{"formula": "the reaction Ru(acac)3* → Ru(CH3C(O)CHC(CH2)O)(acac)2* + H* on Ru(0001) precovered with 5.0 H per nm²", "case": "1.59 nm² cell, acac: acetylacetonate", "xc": "harmonic transition-state theory on r²SCAN+rVV10//rev-vdW-DF2", "remark": "the same calculation in rev-vdW-DF2 missed its lab check on clean surfaces' barriers; the search may have missed a lower arrangement of the layer; any barrier to entering the layer is left out; may be too fast, as any rise to the separated fragments isn't counted", "common logarithm of the reaction probability per surface collision from the gas phase at 300 °C, layer blocking not included": 0.0}
{"formula": "second intermediate in the aqueous cleavage of the Si-O bond of Si(OH)2F-OSi(OH)3 (a cluster model of SiO2) by acetic acid", "case": "3 further explicit waters, etchant at 1 mol/L, associative path; at this point: adduct", "xc": "ωB97M-V/SMD//B3LYP-D4", "bond order (Wiberg) of the Si–O linkage to the departing fragment": 0.39, "partial charge on the central Si from IAO population analysis [e]": 1.94, "partial charge on the leaving oxygen from intrinsic atomic orbital analysis [e]": -0.86}